Calculated properties

When Na2AlBr5 [Cmcm] is calculated with r2SCAN+rVV10, the electron effective mass is 0.51 m_e.
When U2Co3Ge [P63/mmc] is calculated with r2SCAN, the electrons per atom (filled shells, Ge 4s) is 1.2, the band centre from the Fermi level (filled shells, Ge 4s) is -9.60 eV, the electrons per atom (filled shells, Ge 4p) is 2.7 and the band centre from the Fermi level (filled shells, Ge 4p) is -3.80 eV.
When ScHfFe2 [Fm-3m] is calculated with r2SCAN, the interband ε2 (0.5 eV) is 27, the interband ε2 (0.75 eV) is 25, the interband ε2 (1 eV) is 32, the interband ε2 (1.25 eV) is 35, the interband ε2 (1.5 eV) is 32 and the interband ε2 (2 eV) is 24.
When K2Zn2CrSe4 [C2/m] is calculated with r2SCAN+rVV10, the quadrupole coupling size (Zn) is 7.85 MHz, the highest NQR line (Zn) is 2.11 MHz, the field gradient Vzz (Cr) is 0.77 ×10²¹ V/m², the field gradient's asymmetry (Cr) is 0.08, the quadrupole coupling size (Cr) is 2.79 MHz and the highest NQR line (Cr) is 1.40 MHz.
When Hf3Ir3GaGe2 [P-62m] is calculated with r2SCAN (remark: metallic, and in good metals electrons carry most of the heat), the bulk over shear modulus is 2.09, the longitudinal sound speed is 4.82 km/s, the transverse sound speed is 2.61 km/s, the mean sound speed is 2.91 km/s, the Debye temperature is 341 K and the minimum lattice thermal conductivity is 0.87 W/(m K).
When SmMnSi [P4/nmm] is calculated with r2SCAN, the reflectance (450 nm) is 45 %, the reflectance (550 nm) is 48 %, the reflectance (633 nm) is 50 % and the reflectance (650 nm) is 50 %.
We ran r2SCAN+rVV10 on LiSr2YTe4 [P2/m] and found that its electrons per atom (filled shells, Y 4d) is 1.8, its electrons per atom (filled shells, Te 5s) is 1.8, its band centre from the valence band top (filled shells, Te 5s) is -10.14 eV, its electrons per atom (filled shells, Te 5p) is 5.1 and its band centre from the valence band top (filled shells, Te 5p) is -1.71 eV.
We ran r2SCAN+rVV10 on Pb3O2(TeO3) [Cmc21] and found that its hole density of states mass is 4.1 m_e, its effective density of valence states at 300 K is 2.1e+20 per cm³ and its distance to the next valence band is 0.22 eV.
We ran r2SCAN with spin–orbit coupling on Cr2Pt9Ga [P4/mmm] and found that its orbital moments (spins along c, Cr) is 0.127 μB, its orbital moments (spins along c, Ga) is 0.002 μB, its orbital moments (spins along a, Cr) is 0.140 μB and its orbital moments (spins along a, Ga) is 0.003 μB.
When Rb2NaAuF6 [I4/m] is calculated with r2SCAN, the electron effective mass is 9.70 m_e.
When Mn2TaAl [Fm-3m] is calculated with r2SCAN, the interband ε2 (3 eV) is 17 and the interband ε2 (5 eV) is 11.
When SnNbO4 [Cm] is calculated with r2SCAN, the distance to the next valence band is 1.84 eV.
We ran r2SCAN+U on FeScTeO6 [P42nm] and found that its electrons per atom (filled shells, Fe 3d) is 5.6, its band centre from the valence band top (filled shells, Fe 3d) is -5.93 eV, its electrons per atom (filled shells, Sc 3d) is 1.1, its band centre from the valence band top (filled shells, Sc 3d) is -3.13 eV, its electrons per atom (filled shells, Te 5s) is 0.7 and its band centre from the valence band top (filled shells, Te 5s) is -9.80 eV.
When Sr3Cu2Si3 [Cmcm] is calculated with r2SCAN, the mean interband ε2 from 800 to 2500 nm is 17.
We ran r2SCAN on Sr2IrSn8 [P4/mmm] and found that its absorption of a small sphere in water (400 to 700 nm) is 13 μm²/μm³ and its absorption of a small sphere in water (700 to 1350 nm) is 2.9 μm²/μm³.
We ran r2SCAN+rVV10 on InCrTe2 [R-3m] and found that its field gradient Vzz (In) is -0.91 ×10²¹ V/m², its field gradient's asymmetry (In) is 0.00, its quadrupole coupling size (In) is 17.1 MHz, its highest NQR line (In) is 2.84 MHz, its field gradient Vzz (Cr) is 0.93 ×10²¹ V/m² and its field gradient's asymmetry (Cr) is 0.00.
When Sr2CaAl2P4 [C2/m] is calculated with r2SCAN, the field gradient Vzz (Sr) is 0.76 ×10²¹ V/m², the field gradient's asymmetry (Sr) is 0.69, the quadrupole coupling size (Sr) is 5.59 MHz, the highest NQR line (Sr) is 0.895 MHz, the field gradient Vzz (Ca) is 4.07 ×10²¹ V/m² and the field gradient's asymmetry (Ca) is 0.03.
We ran r2SCAN shifted to the HSE06 gap with spin–orbit coupling on ScSAt [Pmmn] and found that its calculated onset above band gap is 0.33 eV, its onset of direct absorption at 10 per μm is 2.45 eV, its direct absorption at 589 nm is 1.5 per μm and its efficiency of an ideal solar cell 0.5 μm thick by direct absorption is 20.2 %.
We ran r2SCAN shifted to the HSE06 gap with spin–orbit coupling on KBi [P21/c] and found that its refractive index at long wavelengths is 3.58, its electronic permittivity is 12.8, its refractive index at 589 nm is 2.65, its birefringence at long wavelengths is 0.927, its birefringence at 589 nm is 0.946 and its onset of direct absorption at 1 per μm is 0.67 eV.
When MnN [F-43m] is calculated with r2SCAN, the plasma frequency is 4.22 eV, the rms Fermi velocity is 3.20 ×10⁵ m/s and the resistivity times mean free path is 9.80 ×10⁻¹⁶ Ω m².
We ran r2SCAN on ScTa2Ru3 [P4/mmm] and found that its calculated band gap is 0.0 eV.
We ran r2SCAN on Pt4Au [R-3m] and found that its permittivity at 633 nm (ε1) is -19 and its permittivity at 633 nm (ε2) is 21.
When SrLaAu3 [Cmcm] is calculated with r2SCAN, the unscreened plasma energy of free electrons is 3.55 eV, the least unscreened plasma energy over polarisations is 2.33 eV, the lowest plasmon is 11.45 eV, the plasmonic quality −ε1/ε2 at 633 nm is 0.47, the sunlight absorbed by an opaque piece is 43 % and the daylight through a 10 nm film is 40 %.
We ran r2SCAN+rVV10 on ordered SnTe0.8S0.2 [I4/mmm] and found that its nearest neighbours (Sn–S) is 2.86 Å and its nearest neighbours (Sn–Te) is 3.09 Å.
We ran r2SCAN shifted to the HSE06 gap on CeAg8Se6 [R-3] and found that its calculated onset above band gap is 0.40 eV, its onset of direct absorption at 10 per μm is 1.84 eV, its direct absorption at 589 nm is 21 per μm and its efficiency of an ideal solar cell 0.5 μm thick by direct absorption is 21.6 %.
We ran r2SCAN+rVV10 on SrMg5Bi4 [P-3m1] and found that its energy above hull is 4 meV/atom, its cohesive energy is 2.65 eV/atom, its density is 5.86 g/cm³ and its formation energy with spin-orbit coupling is -0.501 eV/atom.
We ran r2SCAN on Ca2Ni4As3P [P-4m2] and found that its calculated band gap is 0.0 eV.
We ran r2SCAN+rVV10 on KNa2MnS4 [I-42m] and found that its magnetic moment is 0.0 μB/atom.
When MnPd7Sb2 [I4/mmm] is calculated with r2SCAN, the permittivity at 633 nm (ε1) is -6.0 and the permittivity at 633 nm (ε2) is 23.
When Na2SrMnV2O8 [P21/c] is calculated with r2SCAN+U, the field gradient Vzz (Sr) is 4.81 ×10²¹ V/m², the field gradient's asymmetry (Sr) is 0.18, the quadrupole coupling size (Sr) is 35.5 MHz and the highest NQR line (Sr) is 5.90 MHz.
When Na2NiPdH6 [Fm-3m] is calculated with r2SCAN, the volume is 8 Å³/atom.
When ZnAlON [Pca21] is calculated with r2SCAN, the electron density of states mass is 0.28 m_e, the effective density of conduction states at 300 K is 3.8e+18 per cm³, the distance to the next conduction band is 1.97 eV, the hole mass is 2.1 m_e, the hole density of states mass is 4.9 m_e and the effective density of valence states at 300 K is 2.7e+20 per cm³.